Computed values

ωB97M-V//ωB97X-D3(BJ) predicts that gaseous Ta(SiMe3)F4 (name: tetrafluoro(trimethylsilyl)tantalum) has a contribution of tantalum 5d atomic orbitals to the molecular orbital holding the excess electron in the relaxed anion of 70 %, a contribution of fluorine 2p atomic orbitals to the molecular orbital holding the excess electron in the relaxed anion of 13 %, a contribution of tantalum 6s atomic orbitals to the molecular orbital holding the excess electron in the relaxed anion of 4 %, a fraction of the relaxed anion's excess-electron orbital outside the occupied free-atom shells of 7 % and a √⟨r²⟩ of the excess-electron orbital at the anion's equilibrium structure of 1.6 Å. ωB97M-V//ωB97X-D3(BJ) predicts that gaseous TaCl4(OPh) (name: tetrachloro(phenoxo)tantalum) has a contribution of tantalum 5d atomic orbitals to the molecular orbital holding the excess electron in the relaxed anion of 68 %, a contribution of chlorine 3p atomic orbitals to the molecular orbital holding the excess electron in the relaxed anion of 24 %, a fraction of the relaxed anion's excess-electron orbital outside the occupied free-atom shells of 7 % and a √⟨r²⟩ of the excess-electron orbital at the anion's equilibrium structure of 1.7 Å. ωB97M-V//ωB97X-D3(BJ) predicts that gaseous Ta(NEt)Cl3 (name: trichloro(ethylimido)tantalum) has a contribution of tantalum 5d atomic orbitals to the molecular orbital holding the excess electron in the relaxed anion of 69 %, a contribution of chlorine 3p atomic orbitals to the molecular orbital holding the excess electron in the relaxed anion of 17 %, a contribution of tantalum 6s atomic orbitals to the molecular orbital holding the excess electron in the relaxed anion of 6 %, a fraction of the relaxed anion's excess-electron orbital outside the occupied free-atom shells of 7 % and a √⟨r²⟩ of the excess-electron orbital at the anion's equilibrium structure of 1.7 Å. ωB97M-V//ωB97X-D3(BJ) predicts that gaseous Ta(NtBu)(NEtMe) (name: (tert-butylimido)(ethylmethylamido)tantalum) has a contribution of tantalum 5d atomic orbitals to the molecular orbital holding the excess electron in the relaxed anion of 90 %, a contribution of tantalum 6s atomic orbitals to the molecular orbital holding the excess electron in the relaxed anion of 6 % and a √⟨r²⟩ of the excess-electron orbital at the anion's equilibrium structure of 1.5 Å.